When In₄SbTe₃ [I4/mmm, no. 139] is calculated with r²SCAN, the formation energy is -0.33 eV/atom.
We ran r²SCAN on neutral interstitial Li in tin germanide SnGe₁₁ [Pmm2, no. 25] (24 atoms/cell) and found that its DOS within ~0.4 eV of EF is 0.205 states/eV per atom.
We ran SOGGA on the Ru-Co-Ni compound RuCoNi [C2/m, no. 12] and found that its DOS within ~0.2 eV of EF is 1.470 states/eV per atom, its spin polarization near EF is -7.95 % and its largest single-site spin moment (m_max) is 1.362 μ_B.
When a Mn substitutional on Ge in A15 V₃Ge [Pm-3n, no. 223] (site fraction 1/8) is calculated with r²SCAN, the energy of substitution is 1.30 eV.
We ran PBEsol on ordered Cd₀.₇₅Zn₀.₂₅Te [Pm, no. 6] and found that its calculated maximum bandgap in the neighbourhood of the Fermi energy is 0.714 eV and its calculated gap between the highest occupied and lowest unoccupied levels is 0.714 eV.
When MoNiAu2 [P4mm] is calculated with HSE12s (remark: doubtful: the cell's symmetry or starting geometry may have kept it from a lower structure), the DOS within ~0.4 eV of EF is 0.522 states/eV per atom.
When S substituting for O (6-fold site) in Fr3MnO4 [Imm2] (1 in 16) is calculated with PBEsol (remark: doubtful), the calculated maximum bandgap in the neighbourhood of the Fermi energy is 1.142 eV.
When CoSbO₄ [C2/c, no. 15] is calculated with PET-OMat-S (machine-learned potential), the polycrystalline shear modulus in the Voigt-Reuss-Hill approximation is 23.19 GPa, the isotropic Young's modulus in the Voigt–Reuss–Hill (VRH) scheme is 59.62 GPa, the highest phonon frequency at q = 0 for the cell used in the calculation is 728.5 cm⁻¹, the Poisson's ratio (Hill) is 0.285, the vL (polycrystal) is 3.915 km/s and the transverse sound velocity vt of the polycrystalline aggregate is 2.145 km/s.
When C40 TiSi₂(11-20) surface [P6₂22, no. 180] (3.9-Å-thick slab) is calculated with vdW-DF2, the WF is 3.76 eV. In the lab, TiSi2 (Fddd) shows a work function of 3.95 eV.
When a (110)-oriented surface of strontium gold bismuth selenide SrAuBiSe₃ [P2₁/m, no. 11] (10.8-Å-thick slab) is calculated with PBEsol, the calculated direct gap Eg,dir is 0.634 eV.
We ran HSE12s+SOC on a (010)-oriented surface of zirconium niobium carbide ZrNb₂C₃ [Immm, no. 71] (4.5-Å-thick slab) (remark: doubtful: it includes the strain energy of another functional's geometry) and found that its surface energy γ is 1.81 J m-2.
When the Ni-Fe compound NiFe [R3m, no. 160] is calculated with PBEsol, the DOS within ~0.4 eV of EF is 1.160 states/eV per atom, the spin polarization near EF is -29.91 % and the largest single-site spin moment (m_max) is 2.481 μ_B. Experiment gives Fe0.5Ni0.5 (alloy, Fm-3m) an ordered moment of 2.54 μB (single crystal, for Fe, 300 K, disordered, neutron scattering).
We ran PBEsol on a neutral Co vacancy (site 5 of 7) in Co₇PdSi₂Ge₂ [Pm, no. 6] (24 atoms/cell) and found that its DOS within ~0.4 eV of EF is 0.990 states/eV per atom, its spin polarization near EF is -14.63 %, its total spin moment per cell is 3.93 μ_B and its largest single-site spin moment (m_max) is 0.788 μ_B.
We ran r²SCAN on ordered In₀.₂Al₀.₈N [I-4, no. 82] and found that its CBM effective mass is 0.28 m_e.
When ordered Ba₀.₂₅Sr₀.₇₅RhCoSn₂ [I4mm, no. 107] is calculated with HSE06, the DOS within ~0.4 eV of EF is 0.504 states/eV per atom and the ΔH_mix relative to BaRhCoSn₂ (P4/nmm) and SrRhCoSn₂ (P4/nmm) is 1.572 meV per atom.
We ran r²SCAN on Ba₅As₂P [Ama2, no. 40] (remark: doubtful: the cell and its end members may not have kept one structure) and found that its ΔH_mix relative to Ba₅As₃ (P63/mcm) and Ba₅P₃ (P63/mcm) is 1.782 meV per atom.